Simulation summary

Ag3InGa2O6 (C2/m) by HSE → theoretical band gap 1.85 eV
Mn2InGa2 (Cmmm) by PET-OMat-S (machine-learned potential) (remark: not the ground state) → V/N 16.4 Å3/atom
Cu<sub>2</sub>Pt<sub>4</sub>Sc<sub>2</sub>B (No. 139) by SevenNet-0 (machine-learned potential) (remark: doubtful: the cell is unstable against strain in DFT) → arithmetic mean of the Voigt and Reuss shear moduli 22.33 GPa, Young's modulus E in the Hill approximation 64.16 GPa, elastic stiffness constant C<sub>11</sub> 216.9 GPa, elastic stiffness constant C<sub>12</sub> 168.2 GPa, elastic stiffness constant C<sub>13</sub> 138.8 GPa, elastic stiffness constant C<sub>33</sub> 202.8 GPa
Fe<sub>5</sub>Zr (No. 216), at 5 GPa by r²SCAN → cell parameter a 6.811 angstrom, mass per unit volume 7.789 g/cm³, ⟨d<sub>NN</sub>⟩ 2.539 angstrom, average nearest-neighbor distance at the 16-coordinate Zr site 2.856 angstrom
HfRb<sub>2</sub>IBr<sub>5</sub> (No. 107) by PET-OMAD-S (machine-learned potential) → V/N 34.8 Å3/atom
Zn<sub>2</sub>CdSTe<sub>2</sub> (No. 119), uniaxial [001] strain of +3%, laterally clamped by GGA-PBEsol → E(ε) − E(0) 5.171 meV atom⁻¹, uniaxial stress σ (positive in tension) 2.050 GPa
LaSeF (R-3m), on the lattice of LaSF by r²SCAN (remark: without LO-TO splitting) → highest Γ-point phonon frequency 380 cm-1
Sn<sub>4</sub>SiS<sub>4</sub>Se<sub>6</sub> (No. 156) by GW (G0W0 from r2SCAN) → theoretical band gap 0.98 eV